r2SCAN predicts that ZrNbW6 (P4/mmm) has a plasma frequency of 7.04 eV, a root-mean-square Fermi velocity of 8.17 ×10⁵ m/s, a ρ0 × λ of 8.62 ×10⁻¹⁶ Ω m², a lowest Drude plasma frequency of 6.99 eV, a largest principal plasma frequency of 7.14 eV and a resistivity scaling figure of merit ρλ for the best axis of 8.35 ×10⁻¹⁶ Ω m².
r2SCAN gives LaPt2Si (Cmcm) a modulus of rigidity (G) of 30.3 GPa, a Young's modulus of 84.4 GPa, a ν of 0.39, a crystallographic density Dx of 11.6 g/cm³, a hydrostatic bulk modulus of 133 GPa and a universal anisotropy index A^U of 0.93.
r2SCAN shifted to the HSE06 gap predicts that HoAuSn (F-43m) (remark: 4f levels left out) has a long-wavelength index of refraction of 4.16, an optical dielectric constant of 17.3, a n(589 nm) of 5.27, a threshold energy for direct absorption of 1 per micrometer of 1.52 eV, a calculated excess of the optical onset over the energy gap of 1.32 eV and a threshold energy for direct absorption of 10 per micrometer of 1.76 eV.
r2SCAN gives Sr6PbO8 (Fm-3m) an energy separation ΔE to the next valence band of 0.00 eV.
r2SCAN+SOC predicts that C13H18N4O2 (P-1) has a valence-band spin-splitting energy of 0.00 meV, a valence-band linear Rashba/Dresselhaus spin-splitting coefficient of 0.00 eV Å, a magnitude of the conduction-band spin splitting of 0.00 meV and a spin-splitting strength α in the conduction band of 0.00 eV Å.
r2SCAN gives Ba3GeO5 (P-43m) a second-order elastic constant C11 of 100 GPa, a second-order elastic constant C12 of 65.4 GPa and a second-order elastic constant C44 of 32.1 GPa.
r2SCAN predicts that Y3Co2Cu (P4/mmm) has a bulk elastic modulus of 74 GPa.
r2SCAN+rVV10 gives Nb5S2 (I4/mmm) a real part of the dielectric constant at a wavelength of 633 nm of -3.5 and an ε″(633 nm) of 23.